* Ce₆TaO₁₂ in R-3: r2SCAN formation enthalpy -3.68 eV atom⁻¹
* BaCrTeO₆ in C2: r2SCAN formation enthalpy -2.05 eV atom⁻¹